DFT results

crystal & space group & system & experimental value & method & result \\
\hline
diamond cubic Si & No. 227 & (110) facet, H-passivated thin film, t = 9.6 Å & - & HSE06@PBE & EA 3.4 eV \\
AlCu & No. 194 & Au atom occupying a Cu lattice site (Au_Cu), 1 of 18 replaced & - & MACE-MPA-0 (machine-learned potential) & substitutional energy -0.3 eV \\
Li2HfVO4 & P4/mmm & Ag substituting for Li, 25% Ag & - & PBE+U & density of states within about 0.4 eV of the Fermi energy 0.110 states/eV per atom; spin polarization P close to the Fermi level 49.96 %; total magnetic moment per cell 5.458 μB; maximum site-projected spin moment 2.399 μB \\
InGaSeTe & R3m & N substituting for Se, under +1% of biaxial strain in the (0001) plane (on the ordered crystal's own axes), 1 in 7 & - & SevenNet-0+D3(BJ) (machine-learned potential) & substitutional energy 2.0 eV \\
SiO2 & - & thin film exposing the (110) face, ~12 Å thick & - & PBEsol+D3(BJ) & IP 7.8 eV \\
Ga2NP & No. 156 & (11-20) facet, film thickness 7.0 Å & - & DFT (PBEsol) & specific surface energy 0.4 J/m² \\
GdYSb2 & R-3m & - & - & PET-OMat-S (machine-learned potential) & lowest optical-branch frequency at the BZ center (negative for an imaginary mode) 95.98 cm^-1 \\
Zn2Sn3O8 & No. 186 & - & - & DFT (r2SCAN) & unit-cell parameter a 6.263 angstrom; length of lattice vector c 9.312 angstrom \\
B6P & No. 166 & (0001) facet, film thickness 7.9 Å & - & DFT-LDA & specific surface energy 3.2 J/m² \\
B1 AlN & - & - & AlN (hexagonal, P63mc): band gap = 6.0 eV & PBE0@PBE & calculated widest band gap in the vicinity of the Fermi level 6.692 eV; calculated occupied-unoccupied gap 6.692 eV \\
AlInN2 & P4/mmm & - & - & DFT (PBE) & enthalpy of mixing ΔH_mix from the Fm-3m end members AlN and InN 296.4 meV per atom \\
Sc4C3N & No. 221 & - & - & DFT (PBEsol) & density of states within about 0.4 eV of the Fermi energy 0.576 states/eV per atom; Γ-point frequency of the computational cell's topmost phonon branch 493.5 cm^-1; enthalpy of mixing ΔH_mix from the Fm-3m end members ScN and ScC 25.87 meV per atom \\